r²SCAN predicts that hexagonal GaHf4GeC2 (space group P-6m2) has a basal-plane ρe-ph at 300 K of 21.04 μΩ·cm, a ρph(300 K) along c of 34.77 μΩ·cm, an electron-phonon interaction constant lambda of 0.396 and an electron mean free path λ (300 K) of 7.620 nm.
r²SCAN predicts that tetragonal Co2YBSi (space group I4mm) (at the lattice parameters of ScCo2BSi) has a basal-plane ρe-ph at 300 K of 12.52 μΩ·cm, a ρph(300 K) along c of 5.455 μΩ·cm, an electron-phonon interaction constant lambda of 0.211 and an electron mean free path λ (300 K) of 13.88 nm.